Formula	Symmetry	System	Functional	Remark	Result
zircon-type HfSiO4	-	complex formed by a missing Hf atom and a P atom occupying a Si lattice site	HSE	P_Si–v_Hf(-5) may not be converged; P_Si–v_Hf can rearrange into a lower defect	metastable transition level (4-/5-) above Ev 5.32 eV; metastable transition level (4-/5-) below Ec 1.92 eV
ordered Rb0.5Na0.5ZnP	P-3m1	missing P atom, in the growth limit that most favours this defect	r2SCAN with HSE06 band edges	further charges may be stable	defect formation energy E^f for a mid-gap Fermi level 2.40 eV